Simulation summary

At the LDA level, a (11-20) slab of TiTa3C3 (No. 160) (t_film = 4.6 Å) shows a surface energy of 3.86 J m-2. According to PET-OMat-S (machine-learned potential), a neutral Ar interstitial in Cu2ZnGeTe4 (I-4) (under +0.8% of biaxial strain in the (001) plane, 40-atom cell, from the pure elements) has an energy of formation of 3.13 eV. At the GGA-PBE level, a Pb_Tl center in tetragonal TlInTe2 (No. 140) (site fraction 1/8) (remark: doubtful) shows a substitution energy E_sub of 0.83 eV. At the GGA-PBE level, BaFe2S4 (No. 173) shows a highest spin moment of any atom of 2.711 μ_B.